Simulation summary

Calculations on La4TiTeSe2 (I4/mmm) with PBEsol yield a calculated band gap of 0.00 eV.
Calculations on CsBH2F2 (P1, triclinic) with DD-r²SCANH yield a calculated band gap of 9.78 eV.